First-principles data

| compound | symmetry | system | method | result |
|---|---|---|---|---|
| TiNbGe | I4/mmm | on the lattice of TiVGe | DFT-PBEsol | lowest zone-center optical phonon frequency (negative if imaginary) 124.4 cm⁻¹ |
| FeSc<sub>3</sub>N | #221 | - | DFT-PBEsol | mean atomic volume 16.1 Å³ per atom |
| Na3O4F | I4/mmm | - | SevenNet-l3i5 (machine-learned potential) | mean atomic volume 12.4 Å³ per atom |
| BaPbSO<sub>6</sub> | #149 | - | HISS+SOC | lowest zone-center optical phonon frequency (negative if imaginary) 93.01 cm⁻¹ |